First-principles data

1. Y5ScRh3Pd3 in Imm2: r²SCAN+SOC N(E) within ~0.4 eV of EF 0.519 states/eV per atom
2. NbNiPt in Pma2: GGA-PBEsol wavenumber of the lowest-lying optical phonon at the Brillouin zone centre (negative if imaginary) -38.72 cm⁻¹
3. Sr2RhPtSi2 in P-4m2, with the lattice vectors of Sr2RhCoSi2: r²SCAN N(E) within ~0.2 eV of EF 0.329 states/eV per atom
4. EuLi4P3 in P4/mmm: GGA-PBEsol (remark: without LO-TO splitting) ω_max(Γ) 474 cm⁻¹
5. Ba2SrFeO6 in Fm-3m: LDA+U magnetic moment per atom 0.39 μB/atom
6. C12H10N2Te2 in P1, P = 4.5 GPa: r²SCAN+D3(BJ) d_max from C to its first coordination shell 1.490 Å, volume change -16.84 %
7. DyCo3B2 in P6/mmm: PBEsol+SOC computed band-gap energy 0.00 eV
8. ordered GeSe0.25S0.75 in Cm: HSE computed band-gap energy 0.96 eV